{"formula": "thermal ALD Cu from Cu(hfac)(COD) with subsequent O₃ exposures on Cu(111)", "case": "doses: 10 Pa for 2 s then 100 Pa for 10 s, with 5 s purges, cod: 1,5-cyclooctadiene, hfac: hexafluoroacetylacetonate", "xc": "a mean-field microkinetic model on optB88-vdW//rev-vdW-DF2 (worse than guessing on published processes)", "remark": "this model missed its lab check; the growth of metal is probably false, as such processes give oxides; the precursor already loosens a ligand as it lands; the model has no sink for the precursor's carbon, so any that stays limits growth; saturation is unsure, as dense layers rebuild the surface; no growth of Cu, with solid CuO favoured; that may be false, as this functional puts deposition too far uphill", "net GPC (Cu, 100 °C) [atoms/nm²]": 0.00}